amorphous SbSeS (atomic ratio Sb:Se:S = 40:39:21)
functional: r2SCAN
remark: a learned potential made the glass
static relative permittivity ε$_r$: 24.8

amorphous Hf–Si–La–O (16.9 at.% Hf, 13.9 at.% Si, 3 at.% La and 66.2 at.% O)
functional: r2SCAN
remark: a learned potential made the glass
static relative permittivity ε$_r$: 11.6

amorphous GeTeSeS (atomic ratio Ge:Te:Se:S = 46:13:19:22)
functional: r2SCAN
remark: a learned potential made the glass
static relative permittivity ε$_r$: 19.7

amorphous Al–Hf–La–O (17.8 at.% Al, 11 at.% Hf, 9.1 at.% La and 62.2 at.% O)
functional: r2SCAN
remark: a learned potential made the glass
static relative permittivity ε$_r$: 16.3

amorphous Si40Se52S8
functional: r2SCAN
remark: a learned potential made the glass
static relative permittivity ε$_r$: 6.80

amorphous Hf–Y–Si–O (17.4 at.% Hf, 9.1 at.% Y, 8.4 at.% Si and 65.2 at.% O)
functional: r2SCAN
remark: a learned potential made the glass
static relative permittivity ε$_r$: 15.0

amorphous Si–B–Y–O–N (29.5 at.% Si, 10 at.% B, 2.1 at.% Y, 21.7 at.% O and 36.9 at.% N)
functional: r2SCAN
remark: a learned potential made the glass
static relative permittivity ε$_r$: 6.51

amorphous Si–B–Mg–O (23.6 at.% Si, 7.3 at.% B, 5.5 at.% Mg and 63.6 at.% O)
functional: r2SCAN
remark: a learned potential made the glass
static relative permittivity ε$_r$: 4.55

amorphous Zr–Hf–Ta–O (22 at.% Zr, 8.2 at.% Hf, 2.6 at.% Ta and 67.1 at.% O)
functional: r2SCAN
remark: a learned potential made the glass
static relative permittivity ε$_r$: 24.2

amorphous Hf–Zr–Al–O (18.8 at.% Hf, 13.1 at.% Zr, 1.7 at.% Al and 66.4 at.% O)
functional: r2SCAN
remark: a learned potential made the glass
static relative permittivity ε$_r$: 19.8

amorphous Si–Zr–O (26.3 at.% Si, 7 at.% Zr and 66.7 at.% O)
functional: r2SCAN
remark: a learned potential made the glass
static relative permittivity ε$_r$: 5.46

amorphous SiCN:H (25 at.% Si, 31 at.% C, 15 at.% N and 29 at.% H, mass density 2.686 g cm⁻³)
functional: r2SCAN
remark: a learned potential made the glass
static relative permittivity ε$_r$: 8.38